Calculated properties

Crystal & Symmetry & System & Functional & Bulk elastic modulus [GPa] & experiment \\
\hline
B1 Co1 Mg1 Ni2 & P4/mmm & - & r²SCAN & 173 & - \\
B2 Co3 Ta1 & P6/mmm & - & PET-OMat-S (machine-learned potential) & 275 & - \\
In3 Pd4 & R$\bar{3}$ & - & GGA-PBEsol & 136 & - \\
Fe2 Mn1 Ni2 Pd1 & P4mm & - & r²SCAN & 170 & - \\
InAl4P4Sb & Imm2 & on the lattice of InAl4P4As & r²SCAN & 96 & - \\
BaZn2Si & R3m & - & MACE-MPA-0 (machine-learned potential) & 41 & - \\
Cu5 Ni2 & R$\bar{3}$m & - & EAM (force field) & 139 & - \\
AuS & Fm-3m & - & vdW-DF3-opt2 & 114 & - \\
Au6 Cr1 Pd1 & C2/m & - & SevenNet-l3i5 (machine-learned potential) & 139 & - \\
Co1 Pd1 Si2 & P4mm & - & MACE-MPA-0 (machine-learned potential) & 154 & - \\
Co3 Pt1 Si4 Zr2 & P$\bar{4}$m2 & - & r²SCAN & 200 & - \\
Ga1 Na1 P1 & C2/m & - & GGA-PBEsol & 42 & - \\
Cu7 Zn1 & Fm$\bar{3}$m & - & GFN1-xTB (tight binding) & 62 & - \\
C4 Cr1 Nb2 Zr1 & R3m & - & MACE-MPA-0 (machine-learned potential) & 283 & - \\
cubic nitrogen dioxide & - & - & rev-vdW-DF2 & 11 & NO2 (ionic nitrosonium nitrate, orthorhombic, Pna21): bulk modulus = 45.2 GPa (298 K, Birch-Murnaghan fit, extrapolated to zero pressure, X-ray diffraction compression) \\
Ir4 Si1 Zn3 & I4/mmm & - & PET-MAD-S 1.6 (machine-learned potential) & 225 & - \\